DFT results

Calculations on a neutral Sn-on-Te antisite (next to 2 Ca, 3 Sn and 1 Sr) in SrCaSn2Te4 (space group P2/m) (32-atom cell, from the pure elements) with MACE-MPA-0 (machine-learned potential) yield a formation energy E<sub>f</sub> of 1.98 eV.
With AM05, we obtain for the Ti<sub>Si</sub><sup>0</sup> defect (7-fold site) in Ni<sub>2</sub>CoTiSi<sub>2</sub> (space group P2<sub>1</sub>/m, No. 11) (supercell of 24 atoms) a density of states within about 0.4 eV of the Fermi energy of 0.649 states/eV per atom.